crystal; symmetry; theory; result
TiMoNiGa5; Pmm2; PBEsol; volume 14.4 A^3/atom
Ru2Ni2Ge3Si; Pm; r2SCAN; mean density of states in a window of roughly ±0.2 eV centred on EF 0.313 states/eV per atom
V4Ni3; P6/mmm; r2SCAN; E_form -0.19 eV atom⁻¹
ScAgGe2; P4/nmm; r2SCAN; "C33 128.6 GPa; C44 47.81 GPa; Hill-averaged Poisson ratio 0.287; longitudinal wave velocity of the polycrystalline aggregate 4.700 km s⁻¹; speed of sound (shear waves, polycrystal) 2.569 km s⁻¹; elastic-constant Debye temperature TD 324.8 K"